Computed values

r2SCAN meta-GGA predicts that Sr2MgRhO6 [#148] (remark: not the ground state) has an average DOS within approximately ±0.4 eV of the Fermi level of 0.291 states/eV per atom, a spin polarization near the Fermi level of -32.30 % and a largest on-site spin moment of 1.349 Bohr magnetons. DFT-LDA predicts that neutral interstitial N in ZrNb2MoN4 [#156] (32-atom cell) has an average DOS within approximately ±0.4 eV of the Fermi level of 0.333 states/eV per atom.